amorphous oxide with a metal composition of In:Ga:Zn = 5:1:6, Zn atom (bonded to 5 O; 3.82 Å from the defect) at an O vacancy holding two H (charge 0; as two H on metals; the missing O was bonded to 2 In and 1 Ga; nearest metals Ga at 1.8 Å, In at 2.1 Å, Zn at 3.0 Å, In at 3.2 Å and Zn at 3.4 Å) | LAK on r²SCAN geometries (remark: such values missed their lab check; a learned potential made the glass; includes a lasting rearrangement of the glass; the sign means little, as η is near 1) | ⁶⁷Zn quadrupole coupling C_Q (eQV_zz/h): 11.7 MHz
MoCl$_5$* + SiH$_3$* → MoCl$_4$* + SiH$_3$Cl* on Mo(111) | r²SCAN+rVV10//rev-vdW-DF2 (remark: this method puts whole depositions too far uphill) | surface reaction energy ΔE, each adsorbate in its own cell: 1.66 eV
MoCl$_5$/a-SiO$_2$ with 4.1 surface Si-CH$_3$ groups per nm², 0.69 intact molecules per nm² | ωB97M-V//r²SCAN+rVV10 (remark: not checked against measurements; one small patch, and a learned potential made the glass) | ΔE$_{ads}$ (negative means binding): -0.61 eV
TiN(100) (clean surface), TiCl4 adsorbed on a full inhibitor layer of acetylacetone (enol) (bound by Hacac → C5H7O2* + ½ H2; 3.4 per nm²), less one molecule per cell,, supercell area of 1.78 nm² | transition-state theory on optB88-vdW//r²SCAN+rVV10 (remark: not checked against measurements; it binds more strongly between the inhibitors; the adsorbed precursor is ionized, so this holds only at about one per cell; with estimated vibrations) | molecular desorption activation energy from the local Arrhenius slope at 250 °C: 0.85 eV | log10(k$_{des}$/s⁻¹) for molecular desorption at 150 °C: 6.1 | log10(k$_{des}$/s⁻¹) for molecular desorption at 250 °C: 8.0 | log10(k$_{des}$/s⁻¹) for molecular desorption at 350 °C: 9.3
HfO$_2$:Si (Pca2₁, Si on 6.25% of cation sites), (001) thin film, in-plane biaxial strain 0%, one Hf$_{30}$Si$_2$O$_{64}$ quasirandom supercell, homogeneous ferroelectric switching with the path passing through the tetragonal polymorph | r2SCAN (remark: not checked against measurements; the tetragonal structure is distorted) | ferroelectric switching barrier: 28.8 meV per formula unit | energy offset of the reversed-polarization state from the starting state, without dopant migration: 15.3 meV per formula unit | spontaneous polarisation along c, taken as half the switched charge: 38.5 μC/cm²
isolated neutral Fe–Sn atom pair, lowest-lying state found, unrestricted orbitals | scalar-relativistic r²SCAN | net unpaired electron count at an internuclear distance of 0.8 Å: 2 | net unpaired electron count at an internuclear distance of 0.9 Å: 2 | net unpaired electron count at an internuclear distance of 1 Å: 4 | net unpaired electron count at an internuclear distance of 1.1 Å: 2 | net unpaired electron count at an internuclear distance of 1.2 Å: 0.00 | net unpaired electron count at an internuclear distance of 1.3 Å: 0.00
gas-phase electron-impact dissociative ionization B(SiH$_3$)Cl$_2$ + e⁻ → SiH$_3$⁺ + BCl$_2$ + 2e⁻ | r²SCAN-D4//ωB97X-D3(BJ) (remark: not checked against measurements) | thermochemical threshold at 0 K: 11.69 eV
anatase (titanium dioxide), Ti monovacancy, charge -1, spin 1/2, about Cs symmetry, nucleus: Ti with 6 O at 1.85 to 2.04 Å, 2.04 Å from the atom with the most spin | DD-PBE0 on HSE06 geometries (remark: this charge is never the stable one; the state is in doubt) | ⁴⁷Ti isotropic hyperfine coupling constant: 2.73 MHz | ⁴⁷Ti anisotropic hyperfine coupling b (A∥ = a + 2b): 0.42 MHz | C$_Q$(⁴⁷Ti): 48.7 MHz | Voronoi spin population of the atom: -0.017 electrons
a free-standing (110) film of 5 cation layers cut from monoclinic (P21/c) Hf0.5Zr0.5O2, Hf and Zr in alternate planes, bare | r²SCAN+rVV10 (remark: not checked against measurements) | magnitude of the lateral cation–anion polar displacement at the film's mid-thickness: 0.023 Å | magnitude of the relative cation–anion displacement along the surface normal in the middle of the slab: 0.004 Å
the gas-phase dissociative electron attachment e⁻ + SiMe(OEt)2 → SiMe(OEt) + OEt⁻ | r²SCAN-D4//ωB97X-D3(BJ) (remark: not checked against measurements) | thermochemical threshold at 0 K: 1.88 eV
Ge–H bond oxidation in GeH(GeH$_3$)$_2$-H (Ge cluster model) by aqueous HO$_2$⁻, one-step oxidation, [etchant] = 1 M, 2 extra explicit H2O | ωB97M-V/SMD//B3LYP-D4 (remark: this method missed its lab check) | free energy of the pre-reaction complex with respect to the isolated reactants at 25 °C: 26.7 kJ mol⁻¹ | Gibbs energy ΔG of the post-reactive complex relative to the reactants at infinite separation (25 °C): -331.0 kJ mol⁻¹
polar orthorhombic (Pca21) ZrO2 with La on 6.25% of the cation sites and Nb on 6.25% of the cation sites, stress-free, one quasi-random Zr28La2Nb2O64 cell, single domain, axis 1 the long one and 3 along the polarization as counted from fluorite | HSE06 (remark: not checked against measurements) | elastic constant C$_{44}$: 82 GPa | elastic constant C$_{55}$: 69 GPa | elastic constant C$_{66}$: 107 GPa